Calculations on LiUFe4P4 (Cmmm) with PBEsol yield a mean interatomic distance between lithium and its 16 nearest neighbouring atoms of 2.909 angstrom.